4H-carborundum (P63mc, No. 186), vanadium at the Si position paired with Mg at the Si position, 4H polytype, charge -2, spin 1/2, on the quasi-cubic site of Si and the quasi-cubic site of Si, about C1 symmetry, nucleus: V with 4 C at 1.85 to 2.01 Å, part of the defect and with the most spin / DD-PBE0 on HSE06 geometries / spin density integrated over the atom's Voronoi cell 0.997 electrons
Sr+Ge co-substituted AlN in the zinc blende structure (cation site fractions: Sr 12.5%, Ge 12.5%), cell and ions relaxed to zero stress, single Al36Sr6Ge6N48 SQS cell / r2SCAN+rVV10 (remark: not checked against measurements) / a-axis lattice constant 4.512 Å
gallium zinc oxide (amorphous, 1 Ga per 1 Zn), O atom (bonded to 3 Ga; 2.89 Å from the defect) at an O vacancy holding one H (charge +1; as H on metal; the missing O was bonded to 2 Ga and 1 Zn; nearest metals Ga at 1.8 Å, Zn at 2.0 Å, Ga at 2.8 Å, Ga at 3.5 Å and Ga at 3.6 Å) / LAK on r2SCAN geometries (remark: such values missed their lab check; a learned potential made the glass) / electric quadrupole coupling constant C_Q of the O-17 nucleus 4.94 MHz
In-Ga-Zn oxide (amorphous, 1:3:6 metal atomic ratio), O atom (bonded to 1 Ga and 2 Zn at 1.80 to 1.92 Å), no defects, quench #6 / r2SCAN meta-GGA (remark: such values missed their lab check; a learned potential made the glass) / electric quadrupole coupling constant C_Q of the O-17 nucleus 5.16 MHz / quadrupolar asymmetry 0.69